a-InGaZnO4, O atom (bonded to 1 In and 2 Ga; 3.40 Å from the defect) at interstitial H (charge +1; as a hydroxyl; nearest metals In at 2.3 Å, Ga at 2.4 Å, In at 2.5 Å, Ga at 2.6 Å and Ga at 2.9 Å) / DFT-r2SCAN (remark: not checked against measurements; a learned potential made the glass; without the cell's charged background, about 0.2 eV higher per unit of positive charge; with the core hole its sign may differ) / initial-state O 1s binding-energy shift (relative to its element's mean in the defect-free film): 0.46 eV / initial-state O 1s binding-energy shift (relative to the same atom without the defect): 0.22 eV